Cd$_{3}$Hg$_{2}$S$_{3}$Se$_{2}$ in R3m, -1% biaxial strain in the (0001) plane | PET-MAD-S 1.6+D3(BJ) (machine-learned potential) | V/N: 26 Å3/atom
MgCd$_{2}$ZnS$_{4}$ in P3m1 | PBEsol | cell length a: 4.005 Å | c: 26.26 Å | mass per unit volume: 4.030 g/cm3 | mean NN distance: 2.428 Å | min. Cd–1NN distance: 2.494 Å | first-shell Cd bond distance (max.): 2.525 Å
fluorite-type CoSi$_{2}$ in Fm$\bar{3}$m, +2.4% uniaxial strain along [111] | CHGNet 0.3.0 (machine-learned potential) (remark: without LO-TO splitting) | highest-frequency Γ mode without LO–TO splitting: 235 1/cm
Pb$_{3}$C$_{2}$Ge in Cmc2$_{1}$, at 8 GPa | PBEsol | electronic DOS in a window of about ±0.4 eV centered on the Fermi energy: 0.322 states/eV per atom